rev-vdW-DF2//r²SCAN+rVV10 run on amorphous HfO2 surface with an OH density of 6.7 nm⁻², tricarbonyl(trimethylenemethane)ruthenium adsorbed on a full inhibitor layer of acetylacetone (enol) (bound by Hacac + OH* → C5H7O2* + H2O; 3.3 per nm²), less one molecule per cell,, surface cell area 1.19 nm² (remark: not checked against measurements; one patch of a glass that a learned potential made) finished: E_ads of the molecule (negative = bound) = -0.42 eV
LAK on r²SCAN geometries run on amorphous Ga-Zn-O with Ga:Zn = 5:1, O atom (bonded to 2 Ga and 1 Zn; 2.80 Å from the defect) at an O vacancy (charge +2; the missing O was bonded to 3 Ga and 1 Zn; nearest metals Ga at 2.1 Å, Ga at 2.3 Å, Ga at 2.8 Å, Zn at 2.9 Å and Ga at 3.1 Å) (remark: such values missed their lab check; a learned potential made the glass; includes a lasting rearrangement of the glass) finished: C_Q(¹⁷O) = 5.08 MHz